Calculated properties

ZnSbTe$_{2}$Cl in C2/m by r²SCAN (remark: doubtful) -> mean electron effective mass 0.26 electron masses
BaScTe3 in C2/m by GGA-PBEsol -> mean electron effective mass 0.51 electron masses
Fr$_{2}$Te$_{3}$ in Cmc2$_{1}$ by GGA-PBEsol -> mean electron effective mass 0.46 electron masses
Mg$_{3}$NiO$_{4}$ in Cmmm by GGA-PBEsol -> mean electron effective mass 1.19 electron masses
Be$_{2}$Zn$_{2}$TeS$_{3}$ in Cm by mTASK (remark: doubtful) -> mean electron effective mass 0.39 electron masses
Mg$_{2}$Cd$_{2}$HgSSe$_{4}$ in Pm by GGA-PBEsol -> mean electron effective mass 0.08 electron masses
MgAs$_{2}$O$_{6}$ in P$\bar{3}$1m by PBEsol+D3(BJ) -> mean electron effective mass 0.37 electron masses
Sc$_{2}$S$_{2}$BrI in Pmm2, two-dimensional crystal, 1-layer-thick film by rVV10 (remark: doubtful) -> mean electron effective mass 0.99 electron masses
Ba$_{6}$ScAl$_{3}$O$_{12}$ in Amm2 by r²SCAN -> mean electron effective mass 0.91 electron masses
PoHgSe2 in C2/m, sheet, 1 layer by rVV10 -> mean electron effective mass 0.34 electron masses
CsAlTe$_{2}$ in C2/c by LDA -> mean electron effective mass 0.69 electron masses
CsLiMgS$_{2}$ in I$\bar{4}$m2 by GGA-PBEsol -> mean electron effective mass 0.46 electron masses